Computed values

Task: estimate the r²SCAN result for hexagonal Yb₂Fe₁₂P₇ in No. 174.
Answer: mean atomic volume 13 Å³ per atom

Q: What does r2SCAN+rVV10 give for triclinic RbTiSe₃ in No. 2?
A: The mean atomic volume is 29 Å³ per atom.

Task: estimate the r2SCAN+rVV10 result for orthorhombic RbMnUS₃ in No. 63.
Answer: mean atomic volume 26 Å³ per atom

Task: estimate the r²SCAN result for triclinic Hf₁₃S₂₄ in No. 2.
Answer: mean atomic volume 22 Å³ per atom

Task: estimate the r²SCAN result for triclinic Ca₅TiSn₄(BO₃)₁₀ in No. 2.
Answer: mean atomic volume 11 Å³ per atom

Task: estimate the r²SCAN result for orthorhombic LaAu₂As₂ in No. 63.
Answer: mean atomic volume 22 Å³ per atom

Task: estimate the r²SCAN result for orthorhombic TmRuGe in No. 62.
Answer: mean atomic volume 18 Å³ per atom

Task: estimate the r²SCAN result for ScRuAl5 in P4/mmm.
Answer: mean atomic volume 17 Å³ per atom